First-principles data

W_Ga defect near the interface between amorphous Al2O3 and the amorphous InGa3Zn2O8 beneath it, layer: amorphous InGa3Zn2O8, distance from interface 1: 0.6 Å, bonded atoms: 4 O
functional: HISS
remark: one site in one model; one charge is only metastable; the glass itself may hold the carrier; includes a wider rearrangement of the stack; a lower state of another sort isn't counted; not converged with the cell's size
Fermi level above the amorphous InGa3Zn2O8 VBM at which charge states +3 and +2 have equal formation energy: 3.95 eV
Fermi level above the amorphous InGa3Zn2O8 VBM at which charge states +3 and +1 have equal formation energy: 3.91 eV

N on O's site near the interface of amorphous HfO2 on amorphous InGa3Zn2O8, 1.9 Å into the amorphous HfO2 from interface 1, at a site bonded to 3 Hf + 1 Zn
functional: HISS
remark: one site in one model; includes a wider rearrangement of the stack; not converged with the cell's size; the same calculation in HSE06 missed its lab check
Fermi level above the amorphous InGa3Zn2O8 VBM at which charge states +5 and +4 have equal formation energy: 2.31 eV
Fermi level above the amorphous InGa3Zn2O8 VBM at which charge states +4 and -1 have equal formation energy: 3.35 eV